Simulation summary

crystal & symmetry & method & computed smallest direct gap [eV] \\
\hline
ordered Mg$_{0.4}$Cd$_{0.6}$S & R$\bar{3}$m, no. 166 & HSE06 & 2.417 \\